DFT results

amorphous In-Ga oxide (In:Ga = 1:1), O atom (neighbours In at 2.08 Å (which has 5 O), In at 2.09 Å (5 O), In at 2.14 Å (6 O); 2.43 Å from the defect) at an O vacancy holding one H (charge +1; as H on metal; the missing O was bonded to 3 In and 1 Ga; nearest metals Ga at 1.9 Å, In at 2.2 Å, In at 2.5 Å, In at 2.8 Å and In at 3.2 Å) by LAK ΔSCF on r²SCAN geometries (remark: not checked against measurements; a learned potential made the glass; without the cell's charged background, about 0.2 eV higher per unit of positive charge) => ΔBE(O 1s) relative to the O mean in the defect-free film -0.32 eV
oxidative addition Ru(CO)<sub>4</sub>(g) + SiH<sub>2</sub>Cl<sub>2</sub>(g) → Ru(SiH<sub>2</sub>Cl)Cl(CO)<sub>4</sub>(g) by transition-state theory with Eckart tunneling on ωB97M-V//ωB97X-D3(BJ) (remark: this method missed its lab check on rates; overstated, as the saddle lies below the reactants; may be far slower at low pressure) => log10 k<sub>HPL</sub> at 100 °C (k in cm³/molecule/s) -14.4, log10 k<sub>HPL</sub> at 200 °C (k in cm³/molecule/s) -14.6, log10 k<sub>HPL</sub> at 300 °C (k in cm³/molecule/s) -14.7, log10 k<sub>HPL</sub> at 400 °C (k in cm³/molecule/s) -14.7
low-density non-crystalline InGaZnO<sub>4</sub> (mass density 5.24 g/cm³), O atom (neighbours Zn at 1.92 Å (which has 4 O), Zn at 1.99 Å (4 O), In at 2.03 Å (4 O), Zn at 2.32 Å (4 O); 3.57 Å from the defect) at an O vacancy holding one H (charge 0; as H on metal; the missing O was bonded to 2 In and 2 Zn; nearest metals In at 1.8 Å, In at 2.2 Å, Zn at 2.3 Å, Zn at 2.5 Å and Ga at 4.0 Å) by LAK on r²SCAN geometries (remark: not checked against measurements; a learned potential made the glass; this form is never the stable one in HSE06) => ¹⁷O isotropic hfcc -48.1 MHz, ¹⁷O hyperfine tensor eigenvalue closest to zero -37.9 MHz, intermediate-magnitude ¹⁷O A-tensor principal component -38.3 MHz, ¹⁷O hyperfine coupling A<sub>zz</sub> (largest-magnitude principal value) -68.1 MHz
2H-MoS<sub>2</sub>, cerium-for-molybdenum substitution, μ<sub>i</sub> = μ<sub>i</sub>(pure element) for every species by DFT-HSE06 (remark: a hybrid suits this metal reservoir poorly; not checked against measurements) => ΔH<sub>f</sub> (E<sub>F</sub> = E<sub>VBM</sub> + E<sub>g</sub>/2) 0.06 eV, favoured charge state with the Fermi energy at the middle of the band gap -2 e, formation energy at the VBM for charge state -1 0.79 eV, formation energy at the VBM for charge state -2 1.51 eV
H diffusion away from the bulk at the Si-terminated Mo<sub>3</sub>Si(110) surface, 1.5 H/nm², subsurface (≤ 2.15 Å deep) → surface, most stable site of each by r²SCAN+rVV10 on rescaled rev-vdW-DF2 geometries (remark: not checked against measurements) => overall activation barrier E<sub>a</sub> (not ZPE-corrected) 0.14 eV
the reaction SiHCl3* → SiCl3* + H* on Mo/Si-terminated tetragonal MoSi2(110) by harmonic transition-state theory on optB88-vdW//rev-vdW-DF2 (remark: the same calculation in rev-vdW-DF2 missed its lab check on barriers; the saddle is mainly another motion than the bond's breaking) => log10 k<sub>fwd</sub> (s⁻¹) at 200 °C 10.7, log10 k<sub>fwd</sub> (s⁻¹) at 300 °C 10.9, log10 k<sub>fwd</sub> (s⁻¹) at 400 °C 11.1, log10 of the reverse rate constant in s⁻¹ at 300 °C, per site at unit coverages 10.2, log10 of the reactive uptake coefficient per gas-surface collision at T = 300 °C 0.0
Sb_Si substitutional defect at the coincidence-site-lattice interface of Si-terminated CoSi<sub>2</sub>(111) and Ru(0001), 0.86 nm² of interface per solute atom, supercell with 7:13 surface cells, rotation angle 5.2°, in-plane strains in Ru of 2% and 2% by DFT-r2SCAN (remark: not checked against measurements; an idealized interface, with no sites tried inside the Ru) => solute binding energy at the most stable site relative to a substitutional site in bulk CoSi<sub>2</sub>, negative if bound -0.31 eV
HfO<sub>2</sub> (amorphous, initially bare) after 2-for-1 substitution of Br for O at 5.0 O sites per square nanometer, 1.20 nm² surface cell by r²SCAN+rVV10 (remark: a rebuilt layer, which a real surface needn't reach; one patch of a glass that a learned potential made) => initial mean Bader charge on lifted surface Hf with 5 bonds to added Br 2.67 e, mean Bader charge on the modified surface, lifted Hf bonded to 5 added Br 2.25 e